First-principles data

Re1 S7 Se1 W3 (P3m1, no. 156) by rev-vdW-DF2 => near-Fermi-level density of states (DOS, window half-width ≈ 0.4 eV) 0.214 states/eV per atom